{"compound": "InGaZnO4", "space_group": "P2/m", "system": "V_In defect, Ga and Zn ordered in rows, charge -1, spin 1, on the In site with 6 O at a mean 2.19 Å, about C2h symmetry, nucleus: In with 6 O at 2.09 to 2.26 Å, 2.23 Å from the atom with the most spin, mean of 4 alike", "method": "r2SCAN on HSE06 geometries", "remark": "this charge is never the stable one", "¹¹⁵In nuclear quadrupole coupling constant [MHz]": 143, "Voronoi spin population of the atom [electrons]": -0.006}
{"compound": "bixbyite In2O3", "space_group": "Ia-3", "system": "Cu_In defect, charge -1, spin 1/2, on the In site with 6 O at a mean 2.19 Å, about C2 symmetry, nucleus: In with 6 O at 2.13 to 2.23 Å, 3.72 Å from the atom with the most spin, mean of 2 alike", "method": "r2SCAN on HSE06 geometries", "¹¹⁵In nuclear quadrupole coupling constant [MHz]": 109, "Voronoi spin population of the atom [electrons]": 0.001}